{"compound": "BiIn2Se4", "space_group": "P4/nnc", "system": "I-on-Se substitution", "method": "DD-RSH-CAM", "trap level E_t − E_v (+/−) [eV]": 2.07, "trap depth E_c − E_t (+/−) [eV]": 0.45}
{"compound": "Sc12Ni6Ge", "space_group": "Im-3", "method": "DFT (r2SCAN)", "total magnetic moment per atom [μB per atom]": 0.0}
{"compound": "Hg2SnSe4(110) surface", "space_group": "I-4", "system": "outermost layer half a plane of Se, subsurface Se and HgSn, from the bulk band edges", "method": "r²SCAN+rVV10", "E_vac − E_VBM [eV]": 6.1}
{"compound": "BiCuMgS3(100) surface", "space_group": "P21/m", "system": "outermost layer S, subsurface Mg", "method": "DFT (r2SCAN)", "scalar surface stress ½ Tr f (positive if tensile) [N/m]": -0.1}
{"compound": "rock-salt calcium selenide", "system": "Na-on-Ca substitution, in the growth that favours it most", "method": "r²SCAN+rVV10 with HSE06 band edges", "remark": "further charges may be stable", "formation energy at the VBM for charge state +1 [eV]": 1.82, "formation energy at the VBM for charge state 0 [eV]": 0.87, "formation energy at the VBM for charge state -1 [eV]": 1.13}
{"compound": "Rb2LiVCl6(100) surface", "space_group": "C2/m", "system": "outermost layer Rb, subsurface Cl, from the bulk band edges", "method": "r²SCAN+U", "E_vac − E_VBM [eV]": 5.7}
{"compound": "PbTi2O5", "space_group": "Pmmn", "system": "(011) surface, ending in O over Pb, from the bulk band edges", "method": "DFT (r2SCAN)", "E_vac − E_VBM [eV]": 6.0}
{"compound": "zinc-blende indium phosphide", "system": "interstitial Ga (Ga(i)) diffusion, 3+ charge state", "method": "CCSD(T) embedded in RPA+", "barrier to long-range migration in 3D [eV]": 1.50}